{"compound": "AgBSe2", "space_group": "P-1", "method": "HSE06 hybrid DFT", "calculated band gap [eV]": 2.34}
{"compound": "CuNiAlF6", "space_group": "P-31c", "method": "r2SCAN+U", "nearest neighbours (Al–F) [Å]": 1.82, "nearest neighbours (Ni–F) [Å]": 2.01, "nearest neighbours (Cu–F) [Å]": 2.25}
{"compound": "LiGaV4O8", "space_group": "I-4", "method": "r2SCAN+U", "largest spin moment within a sphere [μB]": 1.45, "best other order less best altermagnet [meV per magnetic atom]": -2.4}
{"compound": "Ti2Se", "space_group": "Pnnm", "method": "r2SCAN meta-GGA", "hydrostatic bulk modulus [GPa]": 132}
{"compound": "BaLaAgS3", "space_group": "Pnma", "method": "r2SCAN+rVV10 shifted to the HSE06 gap", "refractive index at 589 nm (along a)": 2.54, "refractive index at 589 nm (along b)": 2.59, "refractive index at 589 nm (along c)": 2.51}
{"compound": "MgHgBr2", "space_group": "R-3m", "method": "r2SCAN+rVV10", "quadrupole coupling size (Br) [MHz]": 5.39, "highest NQR line (Br) [MHz]": 2.70}
{"compound": "CaTeS2Br", "space_group": "P2_1/m", "method": "HSE06 hybrid DFT", "calculated band gap [eV]": 0.00}
{"compound": "ZnAl2S4 (zinc thioaluminate)", "space_group": "I-4", "method": "r2SCAN meta-GGA", "mean Bader charge (Zn) [e]": 0.97, "mean Bader charge (Al) [e]": 2.35, "mean Bader charge (S) [e]": -1.42}
{"compound": "C15H11F2NO", "space_group": "P-1", "method": "r2SCAN+rVV10", "electrons per atom (filled shells, N 2p)": 3.8, "band centre from the valence band top (filled shells, N 2p) [eV]": -5.27, "electrons per atom (filled shells, F 2p)": 5.2, "band centre from the valence band top (filled shells, F 2p) [eV]": -6.49}
{"compound": "Cs2AgCl2F2", "space_group": "Cmce", "method": "r2SCAN+rVV10", "magnetisation [T]": 0.064}
{"compound": "PdPt14Zn", "space_group": "Amm2", "method": "r2SCAN meta-GGA", "quadrupole coupling size (Zn) [MHz]": 2.97, "highest NQR line (Zn) [MHz]": 0.868}
{"compound": "Na4SrBr6", "space_group": "Cmcm", "method": "HSE06 hybrid DFT", "calculated least direct gap [eV]": 5.41, "calculated band gap with spin-orbit coupling [eV]": 5.28, "calculated least direct gap with spin-orbit coupling [eV]": 5.28}
{"compound": "HoTm5N6", "space_group": "C2/m", "method": "r2SCAN meta-GGA", "distance to the next valence band [eV]": 0.00}
{"compound": "Ti3InBi5", "space_group": "P6/mmm", "method": "r2SCAN+rVV10", "volume [Å³/atom]": 28.0}
{"compound": "Co(IO3)2·4H2O", "space_group": "P21/c", "method": "r2SCAN+rVV10", "electron density of states mass [m_e]": 15, "effective density of conduction states at 300 K [per cm³]": 1.5e+21, "distance to the next conduction band of its spin [eV]": 0.00, "distance to the conduction bottom of the other spin [eV]": 0.50, "hole mass [m_e]": 42, "hole density of states mass [m_e]": 18}
{"compound": "Tb2Ni2Sn", "space_group": "P4/mbm", "method": "r2SCAN meta-GGA", "colour CIELAB (L*)": 78, "colour CIELAB (a*)": 2, "colour CIELAB (b*)": 0.00, "colour CIELAB (C*)": 2}